r²SCAN, for the best-conducting or the mean polarisation run on Ba8Bi6O21 (P-1) finished: ħω_p of the lowest plasmon (most conductive polarisation or polarisation average) = 0.61 eV